Crystal	Case	Method	Remark	Initial-state Ga 1s binding-energy shift (relative to its element's mean in the defect-free film) [eV]	Initial-state Ga 1s binding-energy shift (relative to the same atom without the defect) [eV]
a-InGaZnO4 (low density, 4.75 g/cc)	Ga atom (bonded to 4 O; 3.09 Å from the defect) at interstitial H (charge -1; as a hydroxyl; nearest metals Ga at 2.3 Å, Zn at 2.4 Å, In at 2.6 Å, Zn at 2.9 Å and In at 3.0 Å)	r2SCAN	not checked against measurements; a learned potential made the glass; metals trap two of the electrons, and in HSE06 such forms are almost never as stable as charge +1; without the cell's charged background, about 0.2 eV higher per unit of positive charge; with the core hole its sign may differ	0.21	-0.12